Simulation summary

Formula, Symmetry, Theory, Volume [Å³ per atom]
CaMg2Ag2, "I4/mmm, No. 139", MS0, 23.3